Simulation summary

According to RPBE on r2SCAN geometries, an extra Ir atom in amorphous Ta4N (relaxed from the largest voids, mean over sites) (remark: the same calculation in r2SCAN missed its lab check; a learned potential made the glass; other atoms move most in some hops; single hops understate the barrier to diffusion) has a min Em (single hop) of 2.11 eV and an E_sol(TS) of the lowest-barrier hop, ref. bulk Ir of 0.85 eV.
At the B3LYP-D4/C-PCM level, the first transition state in the aqueous cleavage of the Si-F bond of Si(OSiH3)3-F (a cluster model of fluorinated SiO2) by H3PO4 (3 further explicit waters, etchant at 1 mol/L, associative path; at this point: Si-O forms) shows a Si-F bond distance (bond to the leaving group) of 1.659 Å, a magnitude of the imaginary vibrational frequency of 99 cm⁻¹, a forming Si–O bond distance of 2.198 Å and an entering group–reaction centre–leaving group angle of 179 degrees.
At the B3LYP-D4/C-PCM level, the GaAs model cluster GaCl₂(H₂O)-AsH₂ at the second transition state of its gallium–arsenic bond scission by H₃PO₄ in aqueous medium (3 further explicit waters, etchant at 1 mol/L, a path on which the metal first binds the new group; at this point: 2 H transfers) shows a Ga-As bond distance (bond to the leaving group) of 2.432 Å and a magnitude of the imaginary vibrational frequency of 977 cm⁻¹.
At the r2SCAN+rVV10 level, an inhibitor layer of trimethylamine (bound by NMe3 → C3H8N* + ½ H2) on clean TiN(100) (1.78 nm² cell) (remark: this method missed its lab check on layers' densities and losses; its electronic state is in doubt; this layer may not form) shows a reaction energy per newly adsorbed molecule as the surface density rises from 0 to 0.6 molecules/nm² of -0.42 eV, a reaction energy per newly adsorbed molecule as the surface density rises from 0.6 to 1.1 molecules/nm² of -0.48 eV, a reaction energy per newly adsorbed molecule as the surface density rises from 1.1 to 1.7 molecules/nm² of -0.49 eV, a reaction energy per newly adsorbed molecule as the surface density rises from 1.7 to 2.2 molecules/nm² of -0.53 eV, a reaction energy per newly adsorbed molecule as the surface density rises from 2.2 to 2.8 molecules/nm² of -0.36 eV and a reaction energy per newly adsorbed molecule as the surface density rises from 2.8 to 3.4 molecules/nm² of 0.53 eV.